Simulation summary

With HSE06, we obtain for a neutral Mo monovacancy (V_Mo) (next to 6 As, 3 Mo and 2 Nb) in NbMo3As6 (space group Cm, No. 8) (30-atom cell, from the pure elements) (remark: doubtful: it includes the strain energy of another functional's geometry) an E_form of 2.75 eV.
Calculations on a neutral P monovacancy (V_P) (site 3 of 4) in In6P4AsSb (space group C2, No. 5) (36-atom cell, from the pure elements) with MACE-MPA-0 (machine-learned potential) yield an E_form of 1.80 eV.
With rVV10, we obtain for the neutral Sb self-interstitial (Sb_i) in Bi2InSb3Te9 (space group P3m1, No. 156) (45-atom cell, from the pure elements) (remark: doubtful: a label or description may not fit the structure that was computed) an E_form of 1.15 eV.
Calculations on the neutral P self-interstitial (P_i) in PdMoP2 (space group P63/mmc, No. 194) (32-atom cell, from the pure elements) with PBEsol yield an E_form of 2.39 eV.
Calculations on a neutral Ir antisite on the Rh site (Ir_Rh) in Ir3Rh (space group C2/m, No. 12) (32-atom cell, Ir-rich) with PET-OMAD-S (machine-learned potential) yield an E_form of -0.03 eV.
With LDA, we obtain for neutral interstitial H (H_i) in ScTi2Al4 (space group I4/mmm, No. 139) (28-atom cell, from the pure elements) (remark: doubtful: it includes the strain energy of another functional's geometry) an E_form of -0.84 eV.
Calculations on a neutral N monovacancy (V_N) (site 2 of 3) in In8N3P2As3 (space group Pm, No. 6) (32-atom cell, from the pure elements) with MACE-MPA-0 (machine-learned potential) yield an E_form of 0.20 eV.
With HSE06, we obtain for a neutral Mo monovacancy (V_Mo) in Mo3Cr (space group Pm-3n, No. 223) (32-atom cell, Mo-rich) (remark: doubtful: it includes the strain energy of another functional's geometry) an E_form of 3.91 eV.
With r²SCAN, we obtain for a neutral Ru antisite on the Al site (Ru_Al) (site 2 of 6) in Ru4IrNiAl6 (space group P4mm, No. 99) (48-atom cell, from the pure elements) an E_form of 2.66 eV.
With mBEEF, we obtain for a neutral P monovacancy (V_P) (site 4 of 5) in InGaAl3P5 (space group Cm, No. 8) (30-atom cell, from the pure elements) (remark: doubtful: it includes the strain energy of another functional's geometry) an E_form of 4.86 eV.
Calculations on a neutral Zr vacancy (14-fold site) in Zr3Ru4Ga (space group R-3m) (32-atom cell, from the pure elements) with r²SCAN yield an E_form of 5.00 eV.
Calculations on a neutral Pd vacancy in Ba2PdSe (space group R-3m) (28-atom cell, from the pure elements) with mBEEF (remark: doubtful: it includes the strain energy of another functional's geometry) yield an E_form of 0.78 eV.
Calculations on a neutral Ca interstitial in Cs2CaH4 (space group I4/mmm) (35-atom cell, from the pure elements) with PET-OMat-S (machine-learned potential) yield an E_form of 2.36 eV.
With PBEsol, we obtain for a neutral Hf monovacancy (V_Hf) in Hf2CrSi2 (space group P4/mbm, No. 127) (30-atom cell, from the pure elements) an E_form of 4.02 eV.
Calculations on a neutral Zr monovacancy (V_Zr) in ZrNbTe4 (space group P-3m1, No. 164) (24-atom cell, from the pure elements) with r2SCAN+D3(BJ) yield an E_form of 5.00 eV.
With HSE06, we obtain for a neutral Sn monovacancy (V_Sn) in Sr3RhIn3Sn2 (space group P31m, No. 157) (27-atom cell, from the pure elements) (remark: doubtful: it includes the strain energy of another functional's geometry) an E_form of 0.89 eV.
Calculations on the neutral In self-interstitial (In_i) in In2Al4P5Sb (space group P3m1, No. 156) (36-atom cell, from the pure elements) with PET-OMat-S (machine-learned potential) yield an E_form of 2.79 eV.
With SevenNet-l3i5 (machine-learned potential), we obtain for a neutral vanadium monovacancy (v_V) in V2RhPt (space group Cmmm, No. 65) (32-atom cell, from the pure elements) an E_form of 1.46 eV.
With PBEsol, we obtain for neutral interstitial N (N_i) in Sr2Cu3Al6 (space group P31m, No. 157) (33-atom cell, from the pure elements) an E_form of -1.26 eV.
Calculations on a neutral Nb monovacancy (V_Nb) in double perovskite Ca2AlNbO6 (40-atom cell, from the pure elements) with PBEsol yield an E_form of 17.16 eV.
Calculations on a neutral Gd monovacancy (V_Gd) in Gd3CuSnS7 (space group P63, No. 173) (24-atom cell, from the pure elements) with r²SCAN (remark: doubtful: it includes the strain energy of another functional's geometry) yield an E_form of 8.51 eV.
Calculations on a neutral W interstitial in W3MoS7Se (space group Pm) (24-atom cell, from the pure elements) with MACE-MPA-0 (machine-learned potential) (remark: doubtful: it includes the strain energy of another functional's geometry) yield an E_form of 2.75 eV.
With HSE06, we obtain for a neutral In monovacancy (V_In) (next to 4 Ag, 4 In and 4 Sn) in AgIn2Sn2 (space group I4mm, No. 107) (25-atom cell, from the pure elements) (remark: doubtful: it includes the strain energy of another functional's geometry) an E_form of 0.29 eV.
Calculations on neutral interstitial O (O_i) in Si7CGe6 (space group R3, No. 146) (28-atom cell, from the pure elements) with HSE06 (remark: doubtful: it includes the strain energy of another functional's geometry) yield an E_form of -2.01 eV.